First-principles data

We ran PET-OMAD-S (machine-learned potential) on the (10-10) facet of hexagonal CdTe (16.2 Å thin film) and found that its surface energy is 0.23 J/m².
When the (11-20) facet of ordered Ga0.25Al0.75As (space group P-3m1, #164) (9.3 Å thin film) is calculated with r²SCAN (remark: doubtful: it includes the strain energy of another functional's geometry), the surface energy is 0.47 J/m².
When the (110) facet of 3C-GaP (9.7 Å thin film) is calculated with r²SCAN, the surface energy is 0.92 J/m². Measurements on it find a surface energy of 1.9 J/m² (zinc-blende, (110) face).
We ran GGA-PBE on the (10-10) facet of Li2HfF6 (space group P-31m, #162) (8.6 Å thin film) (remark: doubtful: it includes the strain energy of another functional's geometry) and found that its surface energy is 0.31 J/m².
When the (11-20) facet of ordered NaCl0.5Br0.5 (space group R-3m, #166) (10.4 Å thin film) is calculated with PET-OMAD-S (machine-learned potential), the surface energy is 0.32 J/m².
When the (10-10) facet of greenockite (CdS) (3.6 Å thin film) is calculated with LDA (remark: doubtful: it includes the strain energy of another functional's geometry), the surface energy is 0.39 J/m².
We ran PET-MAD-S 1.6 (machine-learned potential) on the (11-20) facet of TlNaF2 (space group R-3m, #166) (3.5 Å thin film) and found that its surface energy is 0.19 J/m².
When the (100) surface of Na5Cl3Br2 (space group C2/m) (9.1 Å film) is calculated with GGA-PBEsol, the surface energy is 0.22 J/m².
When the (001) surface of SnGeO4 (space group I41/a) (8.2 Å film) is calculated with GGA-PBE, the surface energy is 0.56 J/m².
When the (010) facet of PbTe (space group P6_3/mmc, #194) (15.5 Å thin film) is calculated with GGA-PBEsol, the surface energy is 0.31 J/m².
We ran GGA-PBEsol on the (100) surface of CoAuSi2 (space group Pmn21) (5.2 Å film) and found that its surface energy is 1.58 J/m².
We ran PET-MAD-S 1.6 (machine-learned potential) on the (001) facet of Ti3CN2 (space group I4/mmm, #139) (12.7 Å thin film) and found that its surface energy is 1.33 J/m².